We ran transition-state theory on r2SCAN+rVV10 on HfCl4 adsorbed on a full inhibitor layer of 1,3-diisopropylimidazol-2-ylidene (bound by IiPr + H* → C9H17N2*; 0.7 per nm²) on OH-terminated amorphous SiO2 (4.1 OH nm⁻²) (in-plane cell area 1.45 nm²) (remark: not checked against measurements; one patch of a glass that a learned potential made; the slab has a lower form; with estimated vibrations) and found that its Arrhenius desorption activation energy of the intact molecule at 250 °C is 2.53 eV, its log10 of the frequency factor for molecular desorption in s⁻¹ at 250 °C is 18.0, its common logarithm of k_des in s⁻¹ for the molecularly adsorbed species leaving intact at 150 °C is -12.2, its common logarithm of k_des in s⁻¹ for the molecularly adsorbed species leaving intact at 250 °C is -6.4 and its common logarithm of k_des in s⁻¹ for the molecularly adsorbed species leaving intact at 350 °C is -2.5.